Simulation summary

- bare NiSi(010), in the setting Pnma, whose b is the shortest axis, surface Si atom (bonded to 4 Ni and Si, and to C of the adsorbate; 0.2 Å above the adsorbate-free surface's top heavy atom; one of 2 alike) beside reacted InMe3 (split into CH3In (on Ni and Si) and 2 × CH3 (on Si)), coverage 0.89 per nm²: r2SCAN on r2SCAN+rVV10 geometries (remark: the thin slab distorts; the surface is metastable, as it has a lower form; other products may be lower) Bader charge of Si (ground state) 1.06 e, Bader charge of Si (with the core hole, counting its charge) 0.11 e, range of the initial-state Si 2p3/2 shifts over the like atoms (highest less lowest) 0.10 eV
- 4H-SiC, O_i–F_i, 4H polytype, charge -1, on the C site with 4 Si at 1.88 to 1.90 Å: r2SCAN Bader charge of Si (one atom 1.4 Å from the defect's centre) 2.88 e, Bader charge of C (one atom 1.6 Å from the defect's centre) -1.49 e, Bader charge of C (mean over 2 atoms 2.4 Å from the defect's centre) -2.72 e, Bader charge of Si (mean over 2 atoms 2.4 Å from the defect's centre) 2.73 e, Bader charge of Si (mean over 2 atoms 2.8 Å from the defect's centre, the lower in value of 2 sorts there) 2.75 e, Bader charge of Si (one atom 2.8 Å from the defect's centre, the higher in value of 2 sorts there) 2.81 e
- β-Si3N4(0001) termination carrying 6.0 NH2 + 6.0 NH per nm², Si atom (in ClH2Si; bonded to 2 H and Cl, and to N of the surface) of the adsorbed product of the step N-H* + SiH2Cl2 → N-SiH2Cl* + HCl, coverage 0.67 per nm²: r2SCAN on r2SCAN+rVV10 geometries (remark: the product may have lower forms) Bader charge of Si (ground state) 2.81 e, Bader charge of Si (with the core hole, counting its charge) 2.27 e, adsorbate's gain of Bader electrons with the core hole (which overstates the charge transfer) 0.38
- α-quartz SiO2, V_O–C_Si, charge -2: r2SCAN Bader charge of Si (one atom 4.0 Å from the defect's centre) 3.23 e, Bader charge of O (one atom 4.0 Å from the defect's centre) -1.62 e, Bader charge of O (one atom 4.1 Å from the defect's centre) -1.62 e, Bader charge of O (one atom 4.5 Å from the defect's centre) -1.62 e, Bader charge of O (one atom 5.2 Å from the defect's centre) -1.62 e